Computed values

r²SCAN, with faces that a learned potential relaxed and DFT didn't gives LuMn2Ga2C (P4/mmm) an energy of formation of a 5 nm nanocrystal based on surface slabs optimised with an ML potential instead of DFT of -0.150 eV atom⁻¹.

r²SCAN+rVV10 predicts that P1 S1 Y1 (Pnma) has an elastic shear modulus of 58 GPa and an E of 144 GPa.

r2SCAN predicts that Ca2Au6Sb (P-3) has a ρ of 11.84 g/cc, an energy relative to the most stable decomposition products of 35 meV/atom, a cohesive energy (E_coh) of 3.60 eV atom⁻¹ and a DOS at the Fermi level of 0.36 per eV per atom.

HSE06 gives Li3BS3 (Pnma) a magnetic moment of 0.00 μB/atom.